Formula; Symmetry; experimental value; Method; Remark; Result
spinel Co2ZnO4; -; -; r2SCAN0; -; highest phonon at Γ with LO-TO splitting 779 cm⁻¹
3C-SiC; F-43m; zone-centre LO phonon = 970 cm⁻¹ (β); r2SCAN+rVV10; -; "highest phonon at Γ with LO-TO splitting 982 cm⁻¹; LO phonon at Γ 982 cm⁻¹"
covellite CuS; -; -; SCAN; the same as without the splitting, since it is a metal in SCAN; highest phonon at Γ with LO-TO splitting 446 cm⁻¹
Fe2SrAs2; I4/mmm, no. 139; -; PBE; the same as without the splitting, since it is a metal in PBE; highest phonon at Γ with LO-TO splitting 278 cm⁻¹
alpha′-Ga2S3; Cc, no. 9; Ga2S3 (γ, F-43m): zone-centre LO phonon = 10.8 THz (298 K, infrared reflectivity); revPBE+D3; -; highest phonon at Γ with LO-TO splitting 423 cm⁻¹
ZrSnS3; Pnma; -; r2SCAN+D4; -; highest phonon at Γ with LO-TO splitting 337 cm⁻¹
2H-SnS2; P-3m1; -; PBEsol; -; highest phonon at Γ with LO-TO splitting 351 cm⁻¹
K3YF6; P21/c; -; r²SCAN; -; highest phonon at Γ with LO-TO splitting 472 cm⁻¹